Simulation summary

the gas-phase ligand exchange Co(acac)2 + SiH(CH3)3 → CoH(acac) + Si(CH3)3(OC(CH3)(CHC(CH3)(O))), acac: acetylacetonate; ωB97X-D3(BJ); length of the newly formed Co–H bond in the first product: 1.58 Å; Mayer bond order of the new Co-H bond in the first product: 0.98; first product's Hirshfeld charge on cobalt: 0.37 e; d(Si–O) of the new bond in the second product: 1.68 Å; second-product Mayer bond order for the newly created Si–O bond: 1.01; q_Hirshfeld(Si) in product 2: 0.45 e
pre-abstraction complex for CoH(PF3)4 + Cl → Co(PF3)4 + HCl (gas phase), total electron spin 1/2; ωB97X-D3(BJ); scissile Co–H bond distance: 1.48 Å; Mayer bond order (MBO) of the Co–H bond cleaved during the reaction: 0.68; separation of the chlorine and hydrogen atoms between which the reaction forms a bond: 3.08 Å; Cl-H Mayer bond order (bond formed by the reaction): 0.00